First-principles data

| Formula | Space group | Theory | Result |
|---|---|---|---|
| Fe2Pt3Ni3 | P4mm, No. 99 | DFT-PBEsol | cell volume per atom 12.6 Å^3/atom |
| ZnCl2 | Pnnm, No. 58 | revPBE | calculated lowest direct band-gap energy E_dir 3.450 eV |